First-principles data

Mn4Rh6CuAuIn4 (P21) by r²SCAN => ΔE_f -0.43 eV/atom
Ir2O3 (R-3c) by HSE06 => ΔE_f -0.45 eV/atom
BaAc2O4 (R-3m) by r2SCAN+rVV10 => volume 19.1 A^3/atom
CsNdS2 (R-3m) by r2SCAN+rVV10 (remark: 4f moments left out) => net spin moment 0.00 Bohr magnetons per atom
Nb6PdZn (Pm-3) by r2SCAN+rVV10 (remark: the magnetic order is undecided) => net spin moment 0.13 Bohr magnetons per atom
Sc2Hf4GeSe12 (C2/m) by r²SCAN => volume 25.9 A^3/atom
Mg2Zr3N5 (C2/m), (20-3) surface plane by r²SCAN => E_surf 1.34 J m⁻²
Cs2CaH2F2 (I4/mmm) by r2SCAN+rVV10 => ΔE_f -2.03 eV/atom